Computed values

HfPdCu(110) surface [P4/mmm], film 4.7 angstroms in thickness by DFT (r2SCAN) => average DOS within approximately ±0.2 eV of the Fermi level 0.663 states/eV per atom
Ca5Au4Ge(110) surface [P4/mmm], film 10.0 angstroms in thickness by r2SCAN+SOC => average DOS within approximately ±0.2 eV of the Fermi level 0.573 states/eV per atom
TiRuRhZn, (110)-oriented film, thickness ≈ 9 Å, Co substituted for the outermost Rh by HISS+SOC (remark: doubtful: the run may have ended in a false, metastable or unconverged electronic or spin state) => average DOS within approximately ±0.2 eV of the Fermi level 0.408 states/eV per atom
CaRu2CP [Cmcm] by mBEEF => average DOS within approximately ±0.2 eV of the Fermi level 0.402 states/eV per atom
YAu2Ga2(100) surface [P4/nmm], film 4.3 angstroms in thickness by DFT (r2SCAN) (remark: doubtful: the cells may differ in a second way, such as a distortion that only some of them made, so their differences needn't come from the stated change) => average DOS within approximately ±0.2 eV of the Fermi level 0.700 states/eV per atom
Ti3MoRu2 [P4/mmm] by DFT (PBEsol) => average DOS within approximately ±0.2 eV of the Fermi level 0.686 states/eV per atom, G_Hill 88.72 GPa, E_VRH 234.2 GPa, elastic constant C11 363.6 GPa, elastic constant C12 157.6 GPa, elastic constant C13 135.9 GPa
SrMg4Ag2(001) surface [P4_2/mnm], film 4.6 angstroms in thickness by hybrid DFT (HSE06) (remark: doubtful) => average DOS within approximately ±0.2 eV of the Fermi level 0.342 states/eV per atom
CaZn3Al [I4mm], (100) surface, 6.2 Å film by SOGGA => average DOS within approximately ±0.2 eV of the Fermi level 0.630 states/eV per atom